With r²SCAN on HSE06 geometries, we obtain for the La_Zr-Va_O complex in monoclinic zirconium oxide in No. 14 (charge -2, spin 1/2, on the O site with 3 Zr at a mean 2.09 Å, about C1 symmetry, nucleus: Zr with 6 O at 2.05 to 2.35 Å, 3.31 Å from the atom with the most spin) (remark: hardly checked against measurements for such a metal; much of the isotropic part may be the PAW potential's error; the isotropic part is numerically unsure by about 3 MHz; the orbital term is left out, and may be large; the isotropic part lacks core polarization; in a test radical the isotropic part was over 25% off the all-electron value) a ⁹¹Zr isotropic hyperfine coupling constant of 8.72 MHz.